Calculated properties

Q: What does r2SCAN meta-GGA give for YZr₃Co₈ in R3m?
A: The average volume per atom is 14.3 Å3/atom.

Task: estimate the r2SCAN meta-GGA result for Fe₄RuAl₅ in P4/mmm.
Answer: average volume per atom 12.7 Å3/atom